compound & method & calculated min. direct gap [eV] & experiment \\
\hline
cubic magnesium germanide & HSE06 & 1.581 & smallest direct gap 1.6 eV (fluorite, Γ15 to Γ1 transition, from optical spectra) \\